formula; symmetry; case; theory; remark; result
AlAg2La8; C2/m; (110) slab, thickness t = 9.8 Å; PBEsol; -; mean density of states in a window of roughly ±0.2 eV centred on E_F 1.366 states/eV per atom
Sn4In2NiSc2; Cmmm; -; PBEsol; -; mean density of states in a window of roughly ±0.2 eV centred on E_F 0.535 states/eV per atom
AuPt2Fe; R-3m; (11-20) slab, thickness t = 6.9 Å; r²SCAN; -; "mean density of states in a window of roughly ±0.2 eV centred on E_F 0.580 states/eV per atom; spin polarization ratio near the Fermi energy -30.33 %; highest spin moment of any atom 3.448 μB"
Rh2MnSc; Fm-3m; -; PBEsol+SOC; -; "mean density of states in a window of roughly ±0.2 eV centred on E_F 0.454 states/eV per atom; highest spin moment of any atom 3.590 μB; maximum absolute local orbital moment 0.015 μB"
UFe2CSi; Cmcm; (100) surface, 3.7 Å film; r²SCAN; doubtful; "mean density of states in a window of roughly ±0.2 eV centred on E_F 0.709 states/eV per atom; spin polarization ratio near the Fermi energy 22.31 %; highest spin moment of any atom 1.499 μB"
Ni5Sc4Ca; P4/mmm; (110) slab, thickness t = 4.5 Å; HSE06; -; mean density of states in a window of roughly ±0.2 eV centred on E_F 0.546 states/eV per atom
ZrPdNiSn; F-43m; (110) surface, 9.1 Å film; r²SCAN; -; mean density of states in a window of roughly ±0.2 eV centred on E_F 0.660 states/eV per atom
GaCoMn; I4mm; (110) slab, thickness t = 8.3 Å; PBEsol; -; "mean density of states in a window of roughly ±0.2 eV centred on E_F 0.491 states/eV per atom; spin polarization ratio near the Fermi energy 40.14 %; highest spin moment of any atom 3.276 μB"
SnBa4P; P4/mmm; (101) slab, thickness t = 4.6 Å; HSE06; -; mean density of states in a window of roughly ±0.2 eV centred on E_F 0.875 states/eV per atom
YGeBi; Cmcm; (001) surface, 8.3 Å film; PBEsol; -; mean density of states in a window of roughly ±0.2 eV centred on E_F 0.525 states/eV per atom
AlZnY2; Fm-3m; (110) slab, thickness t = 12.6 Å; PBEsol; -; mean density of states in a window of roughly ±0.2 eV centred on E_F 0.951 states/eV per atom
NiPdP; P4/nmm; (100) slab, thickness t = 3.6 Å; HSE06; -; mean density of states in a window of roughly ±0.2 eV centred on E_F 0.439 states/eV per atom
TiCo8; I4/mmm; (101) surface, 9.5 Å film; PBEsol; doubtful; "mean density of states in a window of roughly ±0.2 eV centred on E_F 1.141 states/eV per atom; spin polarization ratio near the Fermi energy -63.30 %; highest spin moment of any atom 1.748 μB"
Ga2Au2Y; P4/nmm; (100) slab, thickness t = 6.4 Å; r²SCAN+SOC; -; mean density of states in a window of roughly ±0.2 eV centred on E_F 0.623 states/eV per atom
Pt2AuGa2; P4/mbm; (100) surface, 11.1 Å film; LDA; -; mean density of states in a window of roughly ±0.2 eV centred on E_F 0.302 states/eV per atom
NiPtCo4; P6/mmm; -; PBEsol; -; "mean density of states in a window of roughly ±0.2 eV centred on E_F 1.080 states/eV per atom; spin polarization ratio near the Fermi energy -74.12 %; Voigt–Reuss–Hill shear modulus 86.97 GPa; E_VRH 232.7 GPa; elastic modulus C11 421.4 GPa; elastic modulus C12 164.2 GPa"
TaMnGe; P-62m; (10-10) surface, 5.6 Å film; r²SCAN; -; "mean density of states in a window of roughly ±0.2 eV centred on E_F 0.661 states/eV per atom; spin polarization ratio near the Fermi energy -17.48 %; highest spin moment of any atom 3.943 μB"
Ca4Sb2N; I4/mmm; (100) slab, thickness t = 9.5 Å; r²SCAN+SOC; -; mean density of states in a window of roughly ±0.2 eV centred on E_F 0.810 states/eV per atom
YNbAsO; P4/nmm; (100) surface, 3.9 Å film; HISS; -; mean density of states in a window of roughly ±0.2 eV centred on E_F 0.225 states/eV per atom
HfGe2BiO8; -; thin film exposing the (100) face, thickness ~10 Å, Se replacing the outermost O atoms; HSE06; doubtful; mean density of states in a window of roughly ±0.2 eV centred on E_F 0.099 states/eV per atom
FeTaB4; P6/mmm; (11-20) slab, thickness t = 4.6 Å; r²SCAN+rVV10; doubtful: the cells may be in different spin or electronic states, so their differences needn't come from the stated change; mean density of states in a window of roughly ±0.2 eV centred on E_F 0.271 states/eV per atom
Co6TaTi5; -; thin film exposing the (010) face, approximately 12 Å thick, {110} in cubic notation, with platinum replacing the outermost cobalt; HSE06; -; "mean density of states in a window of roughly ±0.2 eV centred on E_F 0.384 states/eV per atom; spin polarization ratio near the Fermi energy 52.57 %; highest spin moment of any atom 1.788 μB"
Pd2WNbSi2; P21/m; (010) slab, thickness t = 3.7 Å; TM; -; mean density of states in a window of roughly ±0.2 eV centred on E_F 0.672 states/eV per atom
Ga2Mo2Hf; P4/mbm; -; optB88-vdW; -; mean density of states in a window of roughly ±0.2 eV centred on E_F 0.400 states/eV per atom
Sc2BaS3; P-3m1; (11-20) slab, thickness t = 3.8 Å; HSE06; -; mean density of states in a window of roughly ±0.2 eV centred on E_F 0.365 states/eV per atom
Zr6C2O; Pnnm; (010) slab, thickness t = 11.3 Å; PBEsol; -; mean density of states in a window of roughly ±0.2 eV centred on E_F 0.911 states/eV per atom
PdTi2; -; thin film exposing the (101) face, approximately 12 Å thick; PBEsol; -; mean density of states in a window of roughly ±0.2 eV centred on E_F 0.994 states/eV per atom
NiLa2; C2/m; (110) slab, thickness t = 3.5 Å; HSE06; -; mean density of states in a window of roughly ±0.2 eV centred on E_F 0.807 states/eV per atom
In4GeS3; I4/mmm; -; BEEF-vdW; -; mean density of states in a window of roughly ±0.2 eV centred on E_F 0.261 states/eV per atom
TiPdNiAu; -; (100) film, about 8 Å thick, with Cd for the outermost Au; PBEsol; -; mean density of states in a window of roughly ±0.2 eV centred on E_F 0.737 states/eV per atom
YGeS; P4/nmm; (101) slab, thickness t = 13.7 Å; HSE06; -; mean density of states in a window of roughly ±0.2 eV centred on E_F 0.123 states/eV per atom
Zr4PtCu; I422; -; r²SCAN; -; mean density of states in a window of roughly ±0.2 eV centred on E_F 0.984 states/eV per atom